## polar orthorhombic (Pca21) Hf0.5Zr0.5O2 with Y on 6.25% of the cation sites and Ta on 6.25% of the cation sites, (001) film at -2% biaxial strain, one quasi-random Hf14Zr14Y2Ta2O64 cell
r2SCAN+rVV10 results
cell volume per cation: 32.77 Å3
mean anion polar displacement (fluorite reference): 0.299 Å
average in-plane stress (positive = tensile, negative = compressive): -9.9 GPa

## polar orthorhombic Hf0.5Zr0.5O2 (space group 29) with a cation-site Si fraction of 6.25%, film orientation (111), -1% biaxial strain, single quasi-random Hf15Zr15Si2O64 supercell, lowest unconstrained path located for switching 32 formula units
r2SCAN+rVV10 results
cell volume per cation at the saddle point: 33.10 Å3
theoretical VBM–CBM gap (at the transition state): 4.54 eV